Computed values

[DFT-PBEsol] SrAgZnSi2 (I-4m2): basal-plane resistivity scaling figure of merit (ρ0λ) = 17.91 10⁻¹⁶ Ω m², ρ × λ parallel to the c axis = 19.93 10⁻¹⁶ Ω m², Voigt-Reuss-Hill Poisson ratio ν_VRH = 0.229, longitudinal wave velocity of the polycrystalline aggregate = 5.191 km/s, polycrystalline shear wave velocity = 3.078 km/s, ΘD (elastic) = 380.7 K
[DFT-PBEsol] strontium lanthanum copper arsenide SrLaCu2As2 (#164): basal-plane resistivity scaling figure of merit (ρ0λ) = 20.61 10⁻¹⁶ Ω m², ρ × λ parallel to the c axis = 186.9 10⁻¹⁶ Ω m², Voigt-Reuss-Hill Poisson ratio ν_VRH = 0.235, longitudinal wave velocity of the polycrystalline aggregate = 4.699 km/s, polycrystalline shear wave velocity = 2.764 km/s, ΘD (elastic) = 329.5 K
[DFT-PBEsol] intermetallic BaIrZn3 (#107): basal-plane resistivity scaling figure of merit (ρ0λ) = 15.55 10⁻¹⁶ Ω m², ρ × λ parallel to the c axis = 24.16 10⁻¹⁶ Ω m², Voigt-Reuss-Hill Poisson ratio ν_VRH = 0.379, longitudinal wave velocity of the polycrystalline aggregate = 2.747 km/s, polycrystalline shear wave velocity = 1.214 km/s, ΘD (elastic) = 147.9 K
[DFT-PBEsol] Ga3C (R-3m): basal-plane resistivity scaling figure of merit (ρ0λ) = 10.14 10⁻¹⁶ Ω m², ρ × λ parallel to the c axis = 7.812 10⁻¹⁶ Ω m²
[DFT-r2SCAN] intermetallic AgCu2Al (#123): basal-plane resistivity scaling figure of merit (ρ0λ) = 8.104 10⁻¹⁶ Ω m², ρ × λ parallel to the c axis = 7.375 10⁻¹⁶ Ω m²
[DFT-PBEsol] La2Ni2GeAs (#187): basal-plane resistivity scaling figure of merit (ρ0λ) = 17.40 10⁻¹⁶ Ω m², ρ × λ parallel to the c axis = 67.10 10⁻¹⁶ Ω m², Voigt-Reuss-Hill Poisson ratio ν_VRH = 0.334, longitudinal wave velocity of the polycrystalline aggregate = 4.521 km/s, polycrystalline shear wave velocity = 2.259 km/s, ΘD (elastic) = 276.9 K
[DFT-PBEsol] La4GeP (#123): basal-plane resistivity scaling figure of merit (ρ0λ) = 19.12 10⁻¹⁶ Ω m², ρ × λ parallel to the c axis = 19.84 10⁻¹⁶ Ω m², Voigt-Reuss-Hill Poisson ratio ν_VRH = 0.388, longitudinal wave velocity of the polycrystalline aggregate = 3.513 km/s, polycrystalline shear wave velocity = 1.501 km/s, ΘD (elastic) = 163.9 K
[DFT-PBEsol] intermetallic Zr2ZnAl (#139): basal-plane resistivity scaling figure of merit (ρ0λ) = 9.045 10⁻¹⁶ Ω m², ρ × λ parallel to the c axis = 21.60 10⁻¹⁶ Ω m², Voigt-Reuss-Hill Poisson ratio ν_VRH = 0.321, longitudinal wave velocity of the polycrystalline aggregate = 5.208 km/s, polycrystalline shear wave velocity = 2.676 km/s, ΘD (elastic) = 338.8 K
[SG4] intermetallic NbRhIr2 (#123): basal-plane resistivity scaling figure of merit (ρ0λ) = 10.67 10⁻¹⁶ Ω m², ρ × λ parallel to the c axis = 12.22 10⁻¹⁶ Ω m²
[DFT-PBEsol] Nb2Zn (I4/mmm): basal-plane resistivity scaling figure of merit (ρ0λ) = 15.55 10⁻¹⁶ Ω m², ρ × λ parallel to the c axis = 7.763 10⁻¹⁶ Ω m², Voigt-Reuss-Hill Poisson ratio ν_VRH = 0.322, longitudinal wave velocity of the polycrystalline aggregate = 5.499 km/s, polycrystalline shear wave velocity = 2.819 km/s, ΘD (elastic) = 370.4 K
[DFT-r2SCAN] intermetallic TaPdZn2 (#123): basal-plane resistivity scaling figure of merit (ρ0λ) = 11.66 10⁻¹⁶ Ω m², ρ × λ parallel to the c axis = 12.69 10⁻¹⁶ Ω m²
[DFT-PBEsol] intermetallic RuPd (#129): basal-plane resistivity scaling figure of merit (ρ0λ) = 4.198 10⁻¹⁶ Ω m², ρ × λ parallel to the c axis = 10.38 10⁻¹⁶ Ω m²
[DFT-PBEsol] Hf2TiC2 (R-3m): basal-plane resistivity scaling figure of merit (ρ0λ) = 15.54 10⁻¹⁶ Ω m², ρ × λ parallel to the c axis = 28.95 10⁻¹⁶ Ω m², Voigt-Reuss-Hill Poisson ratio ν_VRH = 0.266, longitudinal wave velocity of the polycrystalline aggregate = 5.266 km/s, polycrystalline shear wave velocity = 2.973 km/s, ΘD (elastic) = 412.7 K
[DFT-PBEsol] bcc molybdenum, +1.6% biaxial strain in the (111) plane: basal-plane resistivity scaling figure of merit (ρ0λ) = 5.987 10⁻¹⁶ Ω m², ρ × λ parallel to the c axis = 6.040 10⁻¹⁶ Ω m², mean in-plane stress σ∥ (positive = tensile) = 6.809 GPa
[DFT-PBEsol] lanthanum scandium nitride LaSc2N (#166), on the lattice of YSc2N: basal-plane resistivity scaling figure of merit (ρ0λ) = 8.249 10⁻¹⁶ Ω m², ρ × λ parallel to the c axis = 17.41 10⁻¹⁶ Ω m²
[DFT-r2SCAN] Zr2TaRh (P4/mmm), on the lattice of Ti2TaRh: basal-plane resistivity scaling figure of merit (ρ0λ) = 7.326 10⁻¹⁶ Ω m², ρ × λ parallel to the c axis = 11.10 10⁻¹⁶ Ω m²
[DFT-r2SCAN] WVSi2 (P-6m2): basal-plane resistivity scaling figure of merit (ρ0λ) = 12.48 10⁻¹⁶ Ω m², ρ × λ parallel to the c axis = 12.11 10⁻¹⁶ Ω m²
[DFT-PBEsol] gold arsenide AuAs (#164), on the lattice of PtAs: basal-plane resistivity scaling figure of merit (ρ0λ) = 9.928 10⁻¹⁶ Ω m², ρ × λ parallel to the c axis = 13.77 10⁻¹⁶ Ω m²
[DFT-PBEsol] scandium vanadium nitride ScVN2 (#166), on the lattice of ScTiN2: basal-plane resistivity scaling figure of merit (ρ0λ) = 9.956 10⁻¹⁶ Ω m², ρ × λ parallel to the c axis = 18.06 10⁻¹⁶ Ω m²
[DFT-r2SCAN] yttrium titanium nitride YTiN2 (#166): basal-plane resistivity scaling figure of merit (ρ0λ) = 12.10 10⁻¹⁶ Ω m², ρ × λ parallel to the c axis = 9.884 10⁻¹⁶ Ω m²
[DFT-PBEsol] niobium aluminum antimonide Nb2AlSb3 (#115): basal-plane resistivity scaling figure of merit (ρ0λ) = 47.43 10⁻¹⁶ Ω m², ρ × λ parallel to the c axis = 61.05 10⁻¹⁶ Ω m², Voigt-Reuss-Hill Poisson ratio ν_VRH = 0.224, longitudinal wave velocity of the polycrystalline aggregate = 5.482 km/s, polycrystalline shear wave velocity = 3.271 km/s, ΘD (elastic) = 397.2 K
[BEEF-vdW] intermetallic ScPd2Cu (#123): basal-plane resistivity scaling figure of merit (ρ0λ) = 37.62 10⁻¹⁶ Ω m², ρ × λ parallel to the c axis = 19.30 10⁻¹⁶ Ω m²
[DFT-PBEsol] hcp Al (P63/mmc): basal-plane resistivity scaling figure of merit (ρ0λ) = 4.949 10⁻¹⁶ Ω m², ρ × λ parallel to the c axis = 4.433 10⁻¹⁶ Ω m²
[BLYP] bcc niobium, -0.75% uniaxial strain along [001]: basal-plane resistivity scaling figure of merit (ρ0λ) = 4.029 10⁻¹⁶ Ω m², ρ × λ parallel to the c axis = 3.968 10⁻¹⁶ Ω m², E(ε) − E(0) = 0.516 meV/atom, σ (uniaxial, tension positive) = -0.909 GPa